## Bi2Sc2Sb2Se9 [Cm, No. 8]
r²SCAN+D3(BJ) results
directional harmonic mean hole mass ⟨1/mh*⟩⁻¹: 0.361 mₑ